Computed values

(100) WFeCo2P2 surface (Pmn2_1), 7.2 Å thick film by GGA-PBEsol => surface energy 2.6 J/m²
ordered Hf0.6Zr0.4N (R-3m) by r²SCAN => density of states within about 0.4 eV of the Fermi level 0.288 states/eV per atom
LiRuIn2 (Fm-3m) by LDA => density of states within about 0.4 eV of the Fermi level 0.468 states/eV per atom
Li2GeSeS2 (Cc) by GGA-PBEsol (remark: doubtful: it includes the strain energy of another functional's geometry) => formation energy -0.8 eV per atom
Hf3Nb5C7N (Amm2) by PET-MAD-S 1.6 (machine-learned potential) => shear modulus (Hill average) 173.3 GPa, Young's modulus (Hill average) 426.1 GPa, highest zone-centre vibration of the computed cell 644.8 cm⁻¹, Poisson's ratio (Hill average) 0.229, longitudinal speed of sound in a polycrystal 7.087 km/s, transverse speed of sound in a polycrystal 4.200 km/s
α-aluminum oxide (R-3c), Ti atom occupying an Al lattice site (Ti_Al), 1/16 substitution by PBE+U => net spin moment of the cell 1 μB, largest spin moment on one atom 0.777 μB
galena (lead(II) sulfide) (Fm-3m), (110) facet, 6.4 Å thick film by GGA-PBEsol => work function 4.4 eV; vs experiment: PbS (Fm-3m): work function = 4.8 eV
ordered TiSi0.75Ge0.25 (P2/m), neutral Ti vacancy (V_Ti) (site 2 of 5), supercell size: 32 atoms by GGA-PBE => density of states within about 0.4 eV of the Fermi level 0.665 states/eV per atom
AsN (Cmc21), sheet, 3 layers by HSE06@PBE => theoretical smallest direct gap 2.619 eV
(001) C54 titanium disilicide surface, 6.4 Å thick film by r²SCAN => work function 3.8 eV; vs experiment: TiSi2 (Fddd): work function = 3.95 eV
(11-20) InBP2 surface (R3m), 7.3 Å thick film by GGA-PBE => theoretical band gap 0.6 eV
Nb2W3 (Fmmm), neutral W vacancy (V_W) (8-fold site), supercell size: 35 atoms by GGA-PBE => density of states within about 0.4 eV of the Fermi level 0.664 states/eV per atom
Bi2ScSbSe2Te4 (Pm) by PBE+D3(BJ) => theoretical smallest direct gap 0.747 eV
(110) MnFeNi2 surface (Pmmm), 4.0 Å thick film by GGA-PBEsol (remark: not the ground state) => work function 4.7 eV
NbSiAs (P4/nmm), neutral Nb vacancy (V_Nb), supercell size: 24 atoms by GGA-PBEsol => density of states within about 0.4 eV of the Fermi level 0.278 states/eV per atom
(010) HfPtSi surface (Pnma), 3.9 Å thick film by LDA (remark: doubtful: it includes the strain energy of another functional's geometry) => surface energy 2.4 J/m²
L21 TiFe2Sn, Co atom occupying a Fe lattice site (Co_Fe), 25% Co doping by rSCAN (remark: doubtful: the average over energy may be far from the value at the Fermi level itself, and can even change the other way) => spin polarisation near the Fermi level -30.92 %
Al2PAs (P-4m2), (100) surface, 13.9 Å film by PBE+D3 => theoretical band gap 0.9 eV
Si5C3Ge2 (C2) by GGA-PBE (remark: doubtful: it includes the strain energy of another functional's geometry) => formation energy 0.1 eV per atom
Cd5HgS3Te3 (P3m1), Bi atom occupying a Te lattice site (Bi_Te) (site 2 of 3), 16.7% Bi doping by MS2 => theoretical gap between filled and empty levels 0.000 eV
(11-20) SnSi2Ge3 surface (P3m1), 6.1 Å film with H-terminated surfaces by GGA-PBE => electron affinity 3.2 eV
(110) ordered CoGa0.5Al0.5 surface (P4/mmm), 8.0 Å thick film by LDA => work function 4.9 eV
Zn2SnGeO6 (R3), Ga atom occupying a Ge lattice site (Ga_Ge), 1/4 substitution by WC => theoretical widest gap near the Fermi level 1.222 eV, theoretical gap between filled and empty levels 0.000 eV
Ni2AlAs (Pmn21), under -0.8% of biaxial strain in the (001) plane (on the ordered crystal's own axes) by GGA-PBE => density of states within about 0.4 eV of the Fermi level 0.355 states/eV per atom